1. Si vacancy near the interface of SiO$_{2}$ on the (0001) and (000-1) faces of 4H-SiC, 0.7 Å into the 4H-SiC from interface 1, the Si face, (0001), of 4H-SiC against SiO2, at a site bonded to 3 C + 1 O: HISS (remark: one site in one model; a metastable level in HSE06; includes a wider rearrangement of the stack; its rebonding leaves an atom further out short of a bond; not converged with the cell's size; a broken-symmetry spin state; the same calculation in HSE06 missed its lab check) ε(-1/-2) − E$_{VBM}$, 4H-SiC 2.63 eV